First-principles data

| Crystal | Symmetry | Theory | Atomic volume [Å3/atom] |
|---|---|---|---|
| Ti₃SiN | Cmcm | LDA | 12.5 |
| Nb₄SnC₃ | P6₃/mmc | GGA-PBEsol | 13.2 |